| Compound | Space group | System | Theory | Remark | Result |
|---|---|---|---|---|---|
| InYNa₂I₆ | R3 | - | DFT-PBEsol | - | εs 10.1 |
| ZrIrCu | Cmcm | at 20 GPa | optB88-vdW | - | density of electronic states g(E) within roughly 0.2 eV on either side of the Fermi level 0.522 states/eV per atom |
| Ge7Si | Cm | +4.5% shear strain between [100] and [010] | DFT-PBEsol | - | energy relative to the unstrained structure 5.902 meV atom⁻¹; tangential stress 1.821 GPa |
| GeBi₄STe₆ | P3̄m1 | - | rVV10 | - | direction-averaged hole mass mh (harmonic mean) 0.118 m0; arithmetic mean of the Voigt and Reuss shear moduli 21.35 GPa; VRH Young's modulus 53.45 GPa; elastic stiffness constant C11 74.33 GPa; elastic stiffness constant C12 19.58 GPa |
| TeSeO₆ | R3̄ | uniaxial [0001] strain of +2.4% | r2SCAN+D3(BJ)-ATM | - | wavenumber of the lowest-lying optical phonon at the Brillouin zone centre (negative if imaginary) 227.5 cm-1; mean high-frequency relative permittivity 5.473; directionally averaged long-wavelength refractive index 2.339 |
| Pb₃RhLa | I4mm | - | r2SCAN+rVV10+SOC | - | formation energy from the elements -0.46 eV/atom |
| BeCdO2 | I-42d | +2% uniaxial strain along [100] | SCAN+rVV10 | - | calculated min. direct gap 1.928 eV |
| PdLi₂Sb | F4̄3m | - | DFT-PBEsol | - | formation energy from the elements -0.67 eV/atom |
| TlGaOs | I4mm | - | DFT-PBEsol | - | wavenumber of the lowest-lying optical phonon at the Brillouin zone centre (negative if imaginary) 64.67 cm-1 |
| Rh₂SrB₂N | I4/mmm | at 2.5 GPa | DFT-PBEsol | - | density of electronic states g(E) within roughly 0.2 eV on either side of the Fermi level 0.258 states/eV per atom |
| AuLuBa₂O₆ | Fm3̄m | - | DFT-r2SCAN | doubtful | direction-averaged hole mass mh (harmonic mean) 2.606 m0 |
| Mn2RuC6As6 | P-31m | - | DFT-PBEsol | doubtful: two programs disagree under PBEsol | largest atomic spin magnetic moment 3.951 Bohr magnetons |